First-principles data

Compound, Symmetry, Case, Method, Remark, Density of states within about 0.2 eV of the Fermi energy [states/eV per atom]
Ge3C, P63mc, -, DFT-PBEsol, -, 0.171
Li2GaPTe, P4/mmm, "(110) surface, 5.0 Å film", DFT-PBE, doubtful, 0.522
ordered Ta0.5Nb0.5As0.5P0.5(100) surface, Imm2, slab thickness = 10.0 Å, revPBE, -, 0.546
Li2ScAg2(110) surface, C2/m, slab thickness = 6.9 Å, DFT-PBEsol, -, 0.708